First-principles data

We ran r2SCAN+rVV10 on ScNiAg3Bi3 (P3m1) (no spin) and found that its calculated VBM–CBM gap is 0.00 eV.
When SiTeO5 (Pnma) is calculated with r2SCAN+rVV10, the average volume per atom is 12.0 A^3/atom.
When CaMgSc2Ti5V6N15 (C2) is calculated with r2SCAN meta-GGA, the largest atomic magnetic moment is 1.45 Bohr magnetons, the spontaneous magnetization is 0.00 T and the abs(P(EF)) is 0.00 %.
When silver(I) fluoride (AgF) (P6_3/mmc) is calculated with r2SCAN meta-GGA, the ΔEf is -1.06 eV per atom. Measurements on AgF (Fm-3m) find a formation enthalpy of -204.6 kJ/mol, or -1.06 eV/atom (298 K).
When Fe2SiO5 (I41/amd) is calculated with r2SCAN+U, the shear modulus μ is 90 GPa and the Young's modulus is 234 GPa.
We ran r2SCAN meta-GGA on MgCrN2 (R-3m) and found that its K0 is 210 GPa.
We ran r2SCAN+rVV10 on ScWAs3 (P21/m) and found that its average volume per atom is 18.6 A^3/atom.
When Re(NH3)2O(OH)2·2H2O (C2/m) is calculated with HSE06 hybrid DFT, the calculated VBM–CBM gap is 0.00 eV.
We ran r2SCAN meta-GGA on Sc2Re (I4/mcm) and found that its average volume per atom is 20.6 A^3/atom.
When Ni2SiO5 (P-1) is calculated with r2SCAN+U (remark: the magnetic order is undecided), the net spin moment is 0.03 μB/atom.
When BiIrO3 (Pnma) is calculated with r2SCAN+rVV10, the ΔEf is -0.98 eV per atom.
When Al2Si (P4/mmm) is calculated with r2SCAN meta-GGA, the net spin moment is 0.00 μB/atom.